Computed values

According to r²SCAN+rVV10, the tetragonal Sr2Nb5O9(001)/orthorhombic aluminum tantalate (010) interface has a minimum interfacial distance of 1.81 Å and an interfacial dipole of -1.14 eV. According to r²SCAN+rVV10, the fcc copper(110)/orthorhombic sodium tetrafluoroaluminate (010) interface has a minimum interfacial distance of 2.36 Å and an interfacial dipole of 1.71 eV. At the r²SCAN+rVV10 level, the hexagonal carbon(0001)/cubic LaNi2(111) interface shows a minimum interfacial distance of 2.13 Å. According to r²SCAN+rVV10, Fm-3m Au(100) on Fm-3m SrSe(100) has a minimum interfacial distance of 2.68 Å and an interfacial dipole of 1.85 eV.